DFT results

Q: What does r²SCAN give for an O atom (bonded to 3 In and 1 Zn; 2.61 Å from the defect) at an O vacancy holding one H (charge -1; as H on metal; the missing O was bonded to 3 In and 1 Ga; nearest metals Ga at 1.6 Å, In at 2.2 Å, In at 2.4 Å, In at 2.5 Å and Ga at 3.4 Å) in amorphous In-Ga-Zn oxide (In:Ga:Zn = 2:1:2) (remark: not checked against measurements; a learned potential made the glass; the structure isn't a minimum in HSE06; it may ionize in a larger cell; metals trap two of the electrons, and in HSE06 such forms are almost never as stable as charge +1; without the cell's charged background, about 0.2 eV higher per unit of positive charge; with the core hole its sign may differ)?
A: The initial-state O 1s binding energy relative to the average for oxygen in the defect-free film is 0.63 eV and the initial-state chemical shift of the O 1s XPS binding energy from the same atom's defect-free value is 0.13 eV.

Task: estimate the r2SCAN+rVV10 on rescaled rev-vdW-DF2 geometries result for the Mo_Ru defect 4.3 Å beneath the Al-terminated (100) surface of RuAl (remark: the same calculation in rev-vdW-DF2 missed its lab check on pure metals).
Answer: formation energy of substitutional Mo on the Ru site (referenced to the elemental solids) 1.12 eV

Task: estimate the r2SCAN+rVV10//rev-vdW-DF2 result for the surface reaction CNH_ads → NH_ads + C_ads at the Si-terminated (111) surface of CoSi2 (remark: not checked against measurements; the surface itself rearranges).
Answer: reaction energy with each species adsorbed separately 1.14 eV

Q: What does PBEsol give for perovskite CaTiO3 with 1 Al for Ti and 1 Ta for Ti in 8 formula units (lowest arrangement found, stress-free, space group P-1, pseudocubic axes a ≤ b ≤ c) (remark: the same calculation in r2SCAN+rVV10 missed its lab check)?
A: The soft-mode frequency ωs in the a direction is 61 cm⁻¹, the ω_soft (E ∥ b) is 61 cm⁻¹, the wavenumber of the soft transverse optical phonon polarised along c is 50 cm⁻¹, the soft-mode fraction of the ionic dielectric tensor component ε_ion,aa is 0.28, the soft-mode fraction of the ionic dielectric constant along b is 0.69 and the fraction of the c-axis ionic permittivity due to the soft mode is 0.75.

Q: What does r2SCAN-D4/SMD//B3LYP-D4 with no outer waters give for the aqueous conversion of [Cr(C3H2O4)(H2O)4]⁺ (octahedral, quartet, ligand bound by 2 carboxyl O) to [Cr(C3H3O4)(OH)(H2O)4]⁺ (octahedral, quartet, ligand bound by 1 carboxyl O, protonated at carboxyl O) (balanced by liquid water; ligand, in any protonation state: malonate) (remark: not checked against measurements)?
A: The change in standard Gibbs free energy at 25 °C is 31.2 kJ mol⁻¹.

Q: What does r²SCAN give for Si replacing Al at the metastable configuration of the θ-CuAl2 Σ5 (310)[001] symmetric tilt GB (substituting on the most open Al site, one solute atom per 0.91 nm²) (remark: not checked against measurements)?
A: The impurity segregation energy with respect to a substitutional lattice site in bulk CuAl2 (negative if bound) is 0.05 eV.

Task: estimate the HSE06 result for Cr at the As position in α-As2Te3 (on the 4i site with 6 Te neighbours at a mean 2.87 Å).
Answer: r_min(Cr–Te), charge state q = 0 2.70 Å and Cr dopant offset from the lattice site at q = 0 0.13 Å

Q: What does r2SCAN+rVV10 give for non-polar orthorhombic (Pbcn) Hf0.5Zr0.5O2 with Zn on 3.12% of the cation sites and compensating vacancies on 1.56% of the O sites (stress-free, one quasi-random Zr16Hf15ZnO63 cell)?
A: The effective number of nearest neighbors of O is 2.9 and the average length of bonds to O is 2.085 Å.

Task: estimate the detailed balance with unit sticking on optB88-vdW//rev-vdW-DF2 result for AlHI2 adsorbed on the Mo(110) surface (remark: the same calculation in rev-vdW-DF2 missed its lab check on binding energies; a bond is so stretched that an adsorbate may be little more than its pieces; some starts fell apart, so it may be short-lived).
Answer: desorption rate constant at 200 °C, log10(k/s⁻¹) -25.1, desorption rate constant at 300 °C, log10(k/s⁻¹) -17.7 and desorption rate constant at 400 °C, log10(k/s⁻¹) -12.6

Task: estimate the scalar-relativistic r2SCAN result for a pair of neutral Al and Xe atoms in vacuum (lowest electronic state found, the interaction energy over the bare nuclei's repulsion) (remark: not checked against measurements).
Answer: interatomic screening function at 0.6 Å separation 0.0469, interatomic screening function at 0.7 Å separation 0.0337, interatomic screening function at 0.8 Å separation 0.0240, interatomic screening function at 0.9 Å separation 0.0176, interatomic screening function at 1 Å separation 0.0132 and interatomic screening function at 1.1 Å separation 0.0103

Q: What does a collision-limit estimate on r2SCAN-D4//PBE0-D3(BJ) give for the gas-phase reaction Ir(C5Me5)(chd) → Ir(chd) + C5Me5 (chd: 1,3-cyclohexadiene) (remark: not checked against measurements)?
A: The maximum possible log10 k∞ at 200 °C, k∞ in s⁻¹ is -31.5, the maximum possible log10 k∞ at 300 °C, k∞ in s⁻¹ is -22.2 and the maximum possible log10 k∞ at 400 °C, k∞ in s⁻¹ is -15.7.

Task: estimate the rev-vdW-DF2 result for the reaction Ir(EtCp)(cod)(g) + 30 H2O(g) → Ir(s) + 15 CO2(g) + 81/2 H2(g) (cod: 1,5-cyclooctadiene) (remark: this method missed its lab check, putting depositions too far uphill).
Answer: reaction energy (electronic) 14.35 eV, thermodynamic driving force as ΔG of reaction at 200 °C, each gas at 1 bar -5.64 eV, thermodynamic driving force as ΔG of reaction at 300 °C, each gas at 1 bar -8.30 eV and thermodynamic driving force as ΔG of reaction at 400 °C, each gas at 1 bar -11.08 eV